Computed values

TlSb(CO3)2 [C2/c, no. 15] / r2SCAN+rVV10 / V_zz(C) 2.61 ×10²¹ V/m² / asymmetry parameter η of the C EFG tensor 0.71
Au3GaSb [P2_1/m, no. 11] / r²SCAN / V_zz(Ga) -6.28 ×10²¹ V/m² / asymmetry parameter η of the Ga EFG tensor 0.40 / magnitude of C_Q(Ga) 26.0 MHz / max. NQR freq. (Ga) 13.3 MHz / V_zz(Sb) -14.4 ×10²¹ V/m² / asymmetry parameter η of the Sb EFG tensor 0.58
ThNi2Sn2 [P4/nmm, no. 129] / r²SCAN / V_zz(Th) 10.4 ×10²¹ V/m² / asymmetry parameter η of the Th EFG tensor 0.00 / magnitude of C_Q(Th) 783 MHz / max. NQR freq. (Th) 235 MHz
Cs2Pb(OH)6 [R-3, no. 148] / r²SCAN / V_zz(Cs) -4.36 ×10²¹ V/m² / asymmetry parameter η of the Cs EFG tensor 0.00 / magnitude of C_Q(Cs) 0.361 MHz / max. NQR freq. (Cs) 0.077 MHz / V_zz(Pb) -7.77 ×10²¹ V/m² / asymmetry parameter η of the Pb EFG tensor 0.00
Ba2U3S9 [C2/c, no. 15] / r2SCAN+rVV10 / V_zz(Ba) 5.02 ×10²¹ V/m² / asymmetry parameter η of the Ba EFG tensor 0.36 / magnitude of C_Q(Ba) 28.6 MHz / max. NQR freq. (Ba) 14.6 MHz
Ba6BiSb2P [P2_1/c, no. 14] / r2SCAN+rVV10 / V_zz(Bi) 22.9 ×10²¹ V/m² / asymmetry parameter η of the Bi EFG tensor 0.30 / magnitude of C_Q(Bi) 234 MHz / max. NQR freq. (Bi) 38.7 MHz / V_zz(Sb) -6.98 ×10²¹ V/m² / asymmetry parameter η of the Sb EFG tensor 0.62
CuAuSn3 [P-1, no. 2] / r²SCAN / V_zz(Cu) 1.26 ×10²¹ V/m² / asymmetry parameter η of the Cu EFG tensor 0.89 / magnitude of C_Q(Cu) 6.71 MHz / max. NQR freq. (Cu) 3.77 MHz
Cu2NiSiS4 [Fmm2, no. 42] / r²SCAN / V_zz(Cu) -1.59 ×10²¹ V/m² / asymmetry parameter η of the Cu EFG tensor 0.23 / magnitude of C_Q(Cu) 8.47 MHz / max. NQR freq. (Cu) 4.27 MHz / V_zz(Ni) -6.45 ×10²¹ V/m² / asymmetry parameter η of the Ni EFG tensor 0.96
Ca2Pd4Sn3Sb [P-4m2] / r²SCAN / V_zz(Ca) 0.47 ×10²¹ V/m² / asymmetry parameter η of the Ca EFG tensor 0.82 / magnitude of C_Q(Ca) 0.463 MHz / max. NQR freq. (Ca) 0.092 MHz / V_zz(Sb) -15.5 ×10²¹ V/m² / asymmetry parameter η of the Sb EFG tensor 0.00
Sr2YCoO6 [I4/mmm] / r2SCAN+U / V_zz(Sr) -1.76 ×10²¹ V/m² / asymmetry parameter η of the Sr EFG tensor 0.00 / magnitude of C_Q(Sr) 12.9 MHz / max. NQR freq. (Sr) 2.16 MHz / V_zz(Y) 1.42 ×10²¹ V/m² / asymmetry parameter η of the Y EFG tensor 0.00
ScZr2Zn [Immm] / r²SCAN / V_zz(Sc) -2.59 ×10²¹ V/m² / asymmetry parameter η of the Sc EFG tensor 0.41 / magnitude of C_Q(Sc) 13.8 MHz / max. NQR freq. (Sc) 2.90 MHz / V_zz(Zr) 8.20 ×10²¹ V/m² / asymmetry parameter η of the Zr EFG tensor 0.42
SrFeTi(PO4)3 [R3c, no. 161] / r2SCAN+U / V_zz(Sr) -14.1 ×10²¹ V/m² / asymmetry parameter η of the Sr EFG tensor 0.00 / magnitude of C_Q(Sr) 104 MHz / max. NQR freq. (Sr) 17.3 MHz / V_zz(Fe) 0.70 ×10²¹ V/m² / asymmetry parameter η of the Fe EFG tensor 0.00
SrGa2Al [Pnma, no. 62] / r²SCAN / V_zz(Sr) 0.95 ×10²¹ V/m² / asymmetry parameter η of the Sr EFG tensor 0.80 / magnitude of C_Q(Sr) 6.97 MHz / max. NQR freq. (Sr) 1.10 MHz / V_zz(Al) 0.96 ×10²¹ V/m² / asymmetry parameter η of the Al EFG tensor 0.67
In2SnBr6 [R3] / r2SCAN+rVV10 / V_zz(Sn) -8.10 ×10²¹ V/m² / asymmetry parameter η of the Sn EFG tensor 0.00
Rb3NiF7 [P4/mbm] / r2SCAN+U / V_zz(Ni) -0.81 ×10²¹ V/m² / asymmetry parameter η of the Ni EFG tensor 0.51 / magnitude of C_Q(Ni) 3.18 MHz / max. NQR freq. (Ni) 1.65 MHz
PrNiGa2 [Cmmm, no. 65] / r²SCAN / V_zz(Ni) -3.03 ×10²¹ V/m² / asymmetry parameter η of the Ni EFG tensor 0.15 / magnitude of C_Q(Ni) 11.9 MHz / max. NQR freq. (Ni) 5.96 MHz
BaAgSn2S4 [Cmcm, no. 63] / r2SCAN+rVV10 / V_zz(Sn) -4.62 ×10²¹ V/m² / asymmetry parameter η of the Sn EFG tensor 0.68
V5Ga2Si [I4/mcm, no. 140] / r²SCAN / V_zz(Ga) -3.46 ×10²¹ V/m² / asymmetry parameter η of the Ga EFG tensor 0.02 / magnitude of C_Q(Ga) 14.3 MHz / max. NQR freq. (Ga) 7.16 MHz / V_zz(Si) 1.19 ×10²¹ V/m² / asymmetry parameter η of the Si EFG tensor 0.00
K6MoP4 [P6_3mc, no. 186] / r2SCAN+rVV10 / V_zz(Mo) 0.51 ×10²¹ V/m² / asymmetry parameter η of the Mo EFG tensor 0.00 / magnitude of C_Q(Mo) 0.270 MHz / max. NQR freq. (Mo) 0.081 MHz
SrVO2(SeO3)F [Pbca, no. 61] / r²SCAN / V_zz(Sr) -5.24 ×10²¹ V/m² / asymmetry parameter η of the Sr EFG tensor 0.27 / magnitude of C_Q(Sr) 38.7 MHz / max. NQR freq. (Sr) 6.41 MHz / V_zz(V) -6.30 ×10²¹ V/m² / asymmetry parameter η of the V EFG tensor 0.55
Fe2CoRh9 [P4/mmm] / r²SCAN / V_zz(Fe) -0.26 ×10²¹ V/m² / asymmetry parameter η of the Fe EFG tensor 0.00 / V_zz(Co) 0.96 ×10²¹ V/m² / asymmetry parameter η of the Co EFG tensor 0.00 / magnitude of C_Q(Co) 9.74 MHz / max. NQR freq. (Co) 2.09 MHz
Hf2Cr4Si5 [Ibam] / r²SCAN / V_zz(Hf) -8.51 ×10²¹ V/m² / asymmetry parameter η of the Hf EFG tensor 0.51 / magnitude of C_Q(Hf) 693 MHz / max. NQR freq. (Hf) 144 MHz
La2Ru2Zn2C [C2/m, no. 12] / r²SCAN / V_zz(La) 7.29 ×10²¹ V/m² / asymmetry parameter η of the La EFG tensor 0.44 / magnitude of C_Q(La) 36.3 MHz / max. NQR freq. (La) 7.63 MHz / V_zz(Ru) 3.30 ×10²¹ V/m² / asymmetry parameter η of the Ru EFG tensor 0.88
La5Cu2Sb [I4/mcm] / r²SCAN / V_zz(Cu) -2.46 ×10²¹ V/m² / asymmetry parameter η of the Cu EFG tensor 0.62 / magnitude of C_Q(Cu) 13.1 MHz / max. NQR freq. (Cu) 6.96 MHz / V_zz(Sb) -8.76 ×10²¹ V/m² / asymmetry parameter η of the Sb EFG tensor 0.00